First-principles data

Q: What does r2SCAN+rVV10 give for the band of the bend of CH bonded to two C and Hf (the 5th highest in wavenumber of 6 such; 2 modes per cell) at the reacting site after the step O-H* + (O)2Hf(C5H5)(NMe2)* → (O)3Hf(C5H5)* + HNMe2 (earlier: HfCp(NMe2)3 binds at O-H and loses NMe2 as HNMe2, then the grafted group loses NMe2 as HNMe2 to another O-H) on amorphous SiO2 with 4.1 OH per nm² (1.5 nm² cell) (remark: such values missed their lab check in r2SCAN+rVV10; one small patch, and a learned potential made the glass; the product may have lower forms)?
A: The mean harmonic wavenumber weighted by IR intensity is 921 cm-1.

Q: What does HSE06 ΔSCF give for an added O atom (bonded to 2 O at 1.43 to 1.44 Å with an angle of 104°; 5.4 Å into the amorphous HfO2 from the interface) at interstitial O (charge +2; 5.4 Å into the amorphous HfO2 from the interface) in a stack of all-amorphous HfO2-on-SiO2 stack (remark: atoms' shifts narrowly missed their lab check; one small model of the interface; includes a wider rearrangement of the stack)?
A: The O 1s binding energy shift relative to the average inside the defect-free amorphous HfO2 is 4.90 eV.

Q: What does B3LYP-D4/C-PCM give for the first transition state in the aqueous cleavage of the Si-Sb bond of Si(OH)3-SbH2 (a cluster model of antimony-doped silicon) by HF (3 further explicit waters, etchant at 1 mol/L, associative path; at this point: Si-F forms and 2 H transfers)?
A: The Si–Sb distance to the leaving group is 2.617 angstrom, the magnitude of the imaginary vibrational frequency is 342 cm-1, the Si-F distance (forming bond) is 1.904 angstrom and the angle between the incoming and leaving groups at the reaction center is 86 deg.

Task: estimate the r2SCAN meta-GGA result for an In atom (bonded to 5 O; 1.89 Å from the defect) at an O vacancy (charge +2; the missing O was bonded to 1 In, 2 Ga and 1 Zn; nearest metals In at 1.9 Å, Ga at 2.2 Å, Zn at 2.2 Å, Ga at 2.3 Å and Zn at 2.9 Å) in amorphous 2:1:1 indium-gallium-zinc oxide (remark: not checked against measurements; a learned potential made the glass; without the cell's charged background, about 0.2 eV higher per unit of positive charge; with the core hole its sign may differ).
Answer: In 1s binding energy shift in the initial-state approximation, relative to the In mean in the pristine film 0.92 eV and initial-state ΔBE(In 1s) vs. the same atom without the defect 0.52 eV

Q: What does ωB97M-V/C-PCM//B3LYP-D4 give for the aqueous reaction SnF3-OSi(OH)3 + H3PO4 (Sn–O cleavage, Sn silicate cluster model) (extra explicit waters: 3, etchant: 1 M, path: new group binds to the metal first) (remark: this method missed its lab check; in ωB97M-V/SMD it lies below a neighboring minimum, so is no barrier from that side; includes the metal's uptake of water; the metal may hold too few waters; forms with a further bridge, which can be much lower, were left out)?
A: The free energy of the hydrogen-transfer transition state TS2 with respect to the isolated reactants at 25 °C is -132.7 kJ mol⁻¹.

Task: estimate the HSE06 (partly with r2SCAN force constants) + T-matrix and Boltzmann transport result for K on Ga's site in beta-Ga2O3 in C2/m (octahedral Ga site, charge -2, no free-carrier scattering, 1e20 defects/cm³) (remark: the same calculation in r2SCAN missed its lab check on dopants that give free carriers; the defect's scattering is probably a little low).
Answer: mean defect scattering rate of 1.5 THz phonons 3.6 ns⁻¹, mean defect scattering rate of 2 THz phonons 16 ns⁻¹, mean defect scattering rate of 3 THz phonons 100 ns⁻¹, mean defect scattering rate of 4 THz phonons 100 ns⁻¹ and mean defect scattering rate of 6 THz phonons 88 ns⁻¹

Task: estimate the r2SCAN meta-GGA result for N on O's site next to Si on Hf's site in HfZrO4 in Pc (polar orthorhombic phase, Hf and Zr in alternate (001) planes, charge +3, at a 3-fold site of O, C1 symmetry, local vibrational mode: the 2nd highest of 2).
Answer: normalized kinetic energy distribution (KED) weight in the mode for a neighboring O atom 1.69 Å away from the defect's Si 0.40, mode kinetic energy fraction on the defect Si 0.33 and normalized kinetic energy distribution (KED) weight in the mode for a neighboring O atom 1.72 Å away from the defect's Si 0.08

Q: What does DD-r2SCAN give for a vacancy–Hf defect pair (Vac_O–Hf_Al) in rhombohedral lanthanum aluminate in #167 (lowest-energy configuration for each charge state) (remark: rough, as the host's stress is far from linear; not checked against measurements)?
A: The relaxation volume of the defect with charge 0 is 12.6 Å³.

Task: estimate the HSE06 hybrid DFT result for As on Ga's site near the interface of HfO2 on GaAs(110) (4.9 Å into the GaAs from interface 2, the lower (110) face of GaAs against HfO2, at a site bonded to 4 As) (remark: one site in one model; one charge is only metastable; this method missed its lab check; includes rebonding).
Answer: E_T,vert(-1→0) − E_V(GaAs) 0.37 eV, ionic relaxation energy in charge state 0 after a vertical transition from charge state -1 1.20 eV and mass-weighted distortion ΔQ (0/-1) 13.0 amu^½ Å

Q: What does r2SCAN meta-GGA give for an O atom (bonded to 3 Ga; 2.64 Å from the defect) at interstitial H (charge -1; as H on metal; nearest metals Ga at 1.6 Å, Ga at 2.1 Å, Ga at 2.5 Å, Ga at 3.0 Å and Ga at 3.7 Å) in gallium zinc oxide (amorphous, 5 Ga per 1 Zn) (remark: not checked against measurements; a learned potential made the glass; usually not the lowest form at this charge; includes a lasting rearrangement of the glass; without the cell's charged background, about 0.2 eV higher per unit of positive charge; with the core hole its sign may differ)?
A: The O 1s binding energy shift in the initial-state approximation, relative to the O mean in the pristine film is -0.56 eV and the initial-state ΔBE(O 1s) vs. the same atom without the defect is -0.34 eV.

Q: What does r2SCAN meta-GGA give for polar orthorhombic (Pca21) ZrO2 with La on 6.25% of the cation sites and compensating vacancies on 1.56% of the O sites (clamped to the polar phase's (111) plane at +3% biaxial strain, in its own lowest orientation, one quasi-random Zr30La2O63 cell) (remark: not checked against measurements)?
A: The E_rel (reference: monoclinic film) is 45.9 meV per formula unit.

Task: estimate the HSE06//r2SCAN+rVV10 result for the reaction HCl(g) → HCl(surface, split or whole) on NH2/H-terminated GaN(10-10) (NH2 on every top Ga, H on every top N) with 1.0 HCl nm⁻² adsorbed (0.99 nm² surface cell) (remark: not checked against measurements).
Answer: cumulative average reaction energy up to this coverage, starting from zero -1.36 eV